{"formula": "Hf2NbC2", "sg": "C2/c, no. 15", "case": "isolated Sn solute atom", "xc": "DFT-PBEsol", "Hf-site substitutional solution enthalpy of Sn [eV]": 3.66, "ΔH_sol(Sn on Hf site) at saturation [eV]": 4.73, "misfit volume of substitutional tin on the hafnium sublattice [Å^3]": 0.5}